Computed values

Crystal; Space group; Case; Functional; Remark; Substitutional energy [eV]
YMg3Ca2; P4/mmm; indium incorporated on the magnesium sublattice (In(Mg)) (14-fold site), 1 of 12 replaced; r2SCAN+SOC; -; -1.2
Ta5In; C2/m; Mo substituting for Ta (site 1 of 3), 1 in 20; DFT (PBEsol); -; -0.1
InIr8La3; Cm; gold incorporated on the iridium sublattice (Au(Ir)) (site 2 of 4), 1 of 24 replaced; BEEF-vdW; doubtful: it includes the strain energy of another functional's geometry; -0.1
Ta3Ti5C4; Cm; boron incorporated on the carbon sublattice (B(C)) (next to 2 Ta and 4 Ti), 1 of 8 replaced; MS1; doubtful: it includes the strain energy of another functional's geometry; 0.9
NiCoCuO4; Imma; nitrogen incorporated on the oxygen sublattice (N(O)) (next to 1 Co, 1 Cu and 2 Ni), 1 of 16 replaced; r2SCAN meta-GGA; doubtful: the reference from which the result counts may be unsound; 2.7
γ-MoCuO4; -; silver incorporated on the copper sublattice (Ag(Cu)) (site 2 of 3), 1 of 6 replaced; r2SCAN+rVV10; doubtful: it includes the strain energy of another functional's geometry; 2.0
Al3N2P; Cm; Si substituting for Al (site 5 of 6), 1 in 36; r2SCAN meta-GGA; doubtful; 1.4
Sr2GeO4; P21/c; S substituting for O (site 1 of 4), 1 in 16; DFT (PBEsol); -; 2.7
Ti2WNb2C5; R3m; Sn substituting for Nb (site 2 of 2), 1 in 8; optB88-vdW; doubtful: it includes the strain energy of another functional's geometry; 6.6
SnTa3; Pm-3n; cadmium incorporated on the tin sublattice (Cd(Sn)), 1 of 8 replaced; DFT (PBEsol); -; 1.6
ZnCdS2; I-4m2; indium incorporated on the zinc sublattice (In(Zn)), 1 of 8 replaced; HSE06 hybrid DFT; doubtful: it includes the strain energy of another functional's geometry; 1.6
Ni2AuGa; P4/mmm; Ge substituting for Ga, 1 in 8; BEEF-vdW; doubtful: it includes the strain energy of another functional's geometry; 0.4